Calculated properties

Q: What does DFT (PBEsol) give for Cs2KAc3Te6 [C2/m]?
A: The direction-averaged hole mass m_h (harmonic mean) is 0.455 m_0, the Hill shear modulus is 13.37 GPa, the Hill Young's modulus E_H is 34.02 GPa, the ω_max(Γ) of the simulation cell is 119.4 cm^-1, the energy relative to the composition-weighted average of CsAcTe2 and KAcTe2 in their R-3m forms is 8.630 meV per atom and the Voigt-Reuss-Hill Poisson ratio ν_VRH is 0.272.

Task: estimate the HSE06 hybrid DFT result for Ba2AgAuO4 [C2/m] (remark: doubtful).
Answer: direction-averaged hole mass m_h (harmonic mean) 1.479 m_0

Q: What does r2SCAN+SOC give for Cd2HgSSe2 [P3m1]?
A: The direction-averaged hole mass m_h (harmonic mean) is 0.104 m_0.

Task: estimate the DFT (PBEsol) result for Sn2PbSiO8 [Cmmm] (remark: doubtful: the gap is so narrow that the bands may be inverted).
Answer: direction-averaged hole mass m_h (harmonic mean) 1.630 m_0

Q: What does DFT (PBEsol) give for GaPOTeSe2 [P1]?
A: The direction-averaged hole mass m_h (harmonic mean) is 0.853 m_0, the Hill shear modulus is 14.49 GPa, the Hill Young's modulus E_H is 35.42 GPa, the Voigt-Reuss-Hill Poisson ratio ν_VRH is 0.222 and the v_L (polycrystal) is 3.001 km s⁻¹.

Task: estimate the DFT (PBEsol) result for ScGaAl2N4 [P3m1].
Answer: direction-averaged hole mass m_h (harmonic mean) 0.838 m_0, Hill shear modulus 79.09 GPa, Hill Young's modulus E_H 206.8 GPa, C11 309.4 GPa and C12 119.9 GPa

Task: estimate the TASK result for GaPOS3 [P1] (remark: doubtful).
Answer: direction-averaged hole mass m_h (harmonic mean) 1.667 m_0

Q: What does r2SCAN meta-GGA give for Sb2O2Se [I4/mmm] (remark: doubtful: the gap is so narrow that the bands may be inverted)?
A: The direction-averaged hole mass m_h (harmonic mean) is 0.465 m_0.

Q: What does r2SCAN meta-GGA give for BaCa4O5 [C2/m]?
A: The direction-averaged hole mass m_h (harmonic mean) is 1.070 m_0.

Task: estimate the r2SCAN meta-GGA result for Li7O2Cl3 [I4/mmm] (remark: doubtful).
Answer: direction-averaged hole mass m_h (harmonic mean) 1.710 m_0

Q: What does r2SCAN meta-GGA give for CdAl4Sb4S [R3m]?
A: The direction-averaged hole mass m_h (harmonic mean) is 0.233 m_0.

Q: What does DFT (PBEsol) give for Mg3Zr2TiN6 [C2/m]?
A: The direction-averaged hole mass m_h (harmonic mean) is 0.459 m_0, the Hill shear modulus is 138.9 GPa, the Hill Young's modulus E_H is 336.4 GPa, the ω_max(Γ) of the simulation cell is 656.7 cm^-1, the energy relative to the composition-weighted average of MgTiN2 and MgZrN2 in their R-3m forms is 21.56 meV per atom and the Voigt-Reuss-Hill Poisson ratio ν_VRH is 0.211.